Simulation summary

intermetallic Ti2VAl [Cmcm]; r²SCAN; Drude plasma energy ħΩ_p 2.07 eV; rms Fermi velocity ⟨v_F²⟩^(1/2) 2.19 ×10⁵ m/s; product of electrical resistivity ρ and carrier mean free path λ 27.6 ×10⁻¹⁶ Ω m²; minimum plasma frequency 1.95 eV; largest principal plasma frequency 2.20 eV; ρλ product along the best axis 24.9 ×10⁻¹⁶ Ω m²
intermetallic ScAu2Al [P63/mmc]; r²SCAN; absorptive part of the interband relative permittivity at 0.5 eV 7.8; absorptive part of the interband relative permittivity at 0.75 eV 18; absorptive part of the interband relative permittivity at 1 eV 47; absorptive part of the interband relative permittivity at 1.25 eV 30; absorptive part of the interband relative permittivity at 1.5 eV 20; absorptive part of the interband relative permittivity at 2 eV 13
FeTe3O7Cl [P21/c]; r2SCAN+U+rVV10; separation of the two highest valence bands in the VBM spin channel 0.00 eV
intermetallic AuGaAl [P42/mmc]; r²SCAN; Drude plasma energy ħΩ_p 7.78 eV; rms Fermi velocity ⟨v_F²⟩^(1/2) 12.3 ×10⁵ m/s; product of electrical resistivity ρ and carrier mean free path λ 10.6 ×10⁻¹⁶ Ω m²; minimum plasma frequency 7.59 eV; largest principal plasma frequency 7.87 eV; ρλ product along the best axis 10.3 ×10⁻¹⁶ Ω m²
Tc(SO4)2 [C2/c]; r2SCAN+rVV10; S–O nearest-neighbor distance 1.41 Å; Tc–O nearest-neighbor distance 2.02 Å
Mn2Co2IrPtGa2 [P-4m2]; r²SCAN; average interband dielectric loss factor ε″ over the 800–2500 nm band 18
C7H10N6O8 [C2/c]; r2SCAN+rVV10; number of electrons in occupied 2p states per N atom 3.8; nitrogen 2p band centre (filled states only, valence band top at zero) -4.98 eV
intermetallic Y4RuPd2 [R-3m]; r²SCAN; average Bader charge of Y 1.53 e; average Bader charge of Ru -1.85 e; average Bader charge of Pd -2.13 e